DFT results

- PbCdTe2 (space group R-3m), (11-20) surface, 4.4 Å film: PBEsol valence band maximum below the vacuum level 4.93 eV
- ordered Hf₁.₅Zr₀.₅N (space group Amm2): rev-vdW-DF2 density of electronic states g(E) within roughly 0.4 eV on either side of the Fermi level 0.443 states/eV per atom